First-principles data

indium scandium aluminum oxide In2ScAlO6 (space group P4/mmm, #123)
functional: PBE
remark: doubtful: it includes the strain energy of another functional's geometry
formation energy: -1.77 eV atom⁻¹

Al4NbC4 (space group P-3m1)
functional: PBE
formation energy: -0.21 eV atom⁻¹